PBE run on HfZr2CN2 (space group P3m1, #156) finished: formation energy = -1.53 eV/atom